Simulation summary

wurtzite AlN in P63mc, Ca on Al's site next to Si on Al's site, charge +1, spin 1/2, about C1 symmetry, nucleus: Ca with 5 N at 2.17 to 2.88 Å, part of the defect, 2.22 Å from the atom with the most spin
functional: PBEsol on HSE06 geometries
remark: the isotropic part lacks core polarization
⁴³Ca Fermi-contact hyperfine constant: 4.26 MHz
anisotropic ⁴³Ca hyperfine constant b (A∥ = a + 2b): -8.26 MHz

monoclinic HfO2, calcium–sulfur complex (Ca_{Hf}–S_{O}), charge -1, spin 1/2, on the O site with 3 Hf at a mean 2.08 Å, about C1 symmetry, nucleus: Ca with 6 O at 2.19 to 2.40 Å and 1 S at 2.90 Å, part of the defect, 2.9 Å from the atom with the most spin
functional: HSE06
remark: this charge is never the stable one; the isotropic part lacks core polarization
⁴³Ca Fermi-contact hyperfine constant: -2.18 MHz
anisotropic ⁴³Ca hyperfine constant b (A∥ = a + 2b): -0.95 MHz

monoclinic Ga2O3, calcium–nitrogen complex (Ca_{Ga}–N_{O}), charge +3, spin 1/2, on the O site with 3 Ga at a mean 1.91 Å and the Ga site with 6 O at a mean 2.00 Å, about C1 symmetry, nucleus: Ca with 5 O at 2.13 to 2.33 Å, part of the defect, 3.39 Å from the atom with the most spin
functional: DD-PBE0 on HSE06 geometries
remark: the isotropic part lacks core polarization
⁴³Ca Fermi-contact hyperfine constant: -0.24 MHz
anisotropic ⁴³Ca hyperfine constant b (A∥ = a + 2b): -0.22 MHz